First-principles data

DFT-HSE06 predicts that neutral S_Se (site 4 of 5) in ordered BeZn2S0.5Se2.5 (P3m1) (supercell size: 48 atoms, reference: pure elements) has a ΔE_f of -0.35 eV.
DFT-r2SCAN predicts that Ta substituting for Sn in Sr2SnO4 (P42/ncm) (1 in 4) (remark: doubtful) has a cell length c of 12.54 angstrom and a change in average atomic volume of 1.301 %.